DFT results

- ZnTe, doped with 10^17 cm⁻³ P, grown at 700 °C with anion share 0.3: VASP (PBEsol) (remark: in holes, at the solubility limit) base-10 logarithm of the doping limit per cm³ 19.87
- 4H-SiC, doped with 10^18.82 cm⁻³ Al, grown at 2100 °C with anion share 1: VASP (PBEsol with hybrid band edges) (remark: in holes, at the solubility limit) base-10 logarithm of the doping limit per cm³ 17.86
- Ge:Ga (N_Ga = 10^20.29 cm⁻³, T_growth = 550 °C): HSE (25% exact exchange in Si, 33% in Ge) defect energies with mass action (remark: in holes, at the solubility limit) base-10 logarithm of the doping limit per cm³ 20.40
- Si:Ga (N_Ga = 10^20.47 cm⁻³, T_growth = 1200 °C): our DFT code (r2SCAN) (remark: in holes, at the solubility limit) base-10 logarithm of the doping limit per cm³ 20.51
- WSe2, doped with 10^19.85 cm⁻³ As, grown at 600 °C with anion share 0.15: our DFT code (r2SCAN) (remark: in holes, at the solubility limit) base-10 logarithm of the doping limit per cm³ 18.83
- 10^19.12 cm⁻³ Be-doped GaAs from growth at 1000 °C and anion share 0.3: VASP (PBEsol with hybrid band edges) (remark: in holes, at the solubility limit) base-10 logarithm of the doping limit per cm³ 20.03
- WSe2 with 30% WS2, doped with 10^19.2 cm⁻³ Nb, grown at 650 °C with anion share 0.7: our DFT code (r2SCAN) (remark: in holes, at the solubility limit) base-10 logarithm of the doping limit per cm³ 20.67
- 10^17 cm⁻³ Be-doped GaP from growth at 900 °C and anion share 0.6: our DFT code (r2SCAN) (remark: in holes, at the solubility limit) base-10 logarithm of the doping limit per cm³ 19.92
- WS2, doped with 10^20.6 cm⁻³ Nb, grown at 1100 °C with anion share 1: VASP (PBEsol with hybrid band edges) (remark: in holes, at the solubility limit) base-10 logarithm of the doping limit per cm³ 20.42
- 10^19.1 cm⁻³ Na-doped SnSe from growth at 700 °C and anion share 1: our DFT code (r2SCAN) (remark: in holes, at the solubility limit) base-10 logarithm of the doping limit per cm³ 20.68
- SnO grown in a hydrogen ambient (10^−2 bar, 300 °C, anion share 1) with Na at a doping level of 10^18.5 cm⁻³ and given a post-growth anneal at 250 °C: our DFT code (r2SCAN) (remark: hydrogen from H2 or its compound with the anion, whichever gives it the lower chemical potential; in holes, at the solubility limit) base-10 logarithm of the doping limit per cm³ 19.42
- GaSe, doped with 10^17.5 cm⁻³ Be, grown at 600 °C with anion share 0: our DFT code (r2SCAN) (remark: in holes, at the solubility limit) base-10 logarithm of the doping limit per cm³ 16.44